Computed values

At the rev-vdW-DF2 level, Sn₂As in #166 shows a density of 6.57 g/cm³, an energy above competing phases of 58 meV/atom and a states at Fermi level of 0.42 per eV per atom.
At the r2SCAN level, TaW₂Ge in #129 shows a density of 15.96 g/cm³, an energy above competing phases of 122 meV/atom, a cohesive energy of 6.99 eV/atom and a states at Fermi level of 0.33 per eV per atom.
At the r2SCAN level, Hf3ZrCN3 in Pm-3m shows a density of 11.85 g/cm³, an energy above competing phases of 25 meV/atom, a cohesive energy of 7.59 eV/atom and a states at Fermi level of 0.27 per eV per atom.
According to r2SCAN, iron triantimonide skutterudite has a density of 7.18 g/cm³, a cohesive energy of 3.03 eV/atom and a states at Fermi level of 0.16 per eV per atom.
According to r2SCAN, ReCu₃As₂Se₂ in #35 has a density of 6.72 g/cm³, an energy above competing phases of 46 meV/atom and a cohesive energy of 3.89 eV/atom.
At the r2SCAN+rVV10 level, boron nitride in #216 shows a density of 3.51 g/cm³, an energy above competing phases of 22 meV/atom and a cohesive energy of 6.94 eV/atom. Experiment gives it a density of 3.49 g/cm³ (zincblende, ceramic, sintered compact) and a cohesive energy of 6.8 eV per atom (zincblende).
According to r2SCANh, Ca7Ga16SiSe16S16 in P2 has a density of 3.98 g/cm³ and an energy above competing phases of 75 meV/atom.
According to r2SCAN, Cs₂Rb₂BaSrTh₂O₈ in #28 has a density of 6.25 g/cm³, an energy above competing phases of -17 meV/atom and a cohesive energy of 5.36 eV/atom.
According to r2SCAN, Al₂SnO₄ in #40 has a density of 3.99 g/cm³, an energy above competing phases of 79 meV/atom and a cohesive energy of 5.79 eV/atom.
At the r2SCAN level, Ti₃NbC₄ in #139 shows a density of 5.66 g/cm³, an energy above competing phases of -1 meV/atom, a cohesive energy of 7.28 eV/atom and a states at Fermi level of 0.23 per eV per atom.
According to r2SCAN, NaLuO₂ in #166 has a density of 7.31 g/cm³, an energy above competing phases of -141 meV/atom and a cohesive energy of 5.83 eV/atom.
At the r2SCAN level, rutile cobalt dioxide shows a density of 5.91 g/cm³, an energy above competing phases of -7 meV/atom, a cohesive energy of 4.59 eV/atom and a states at Fermi level of 0.18 per eV per atom.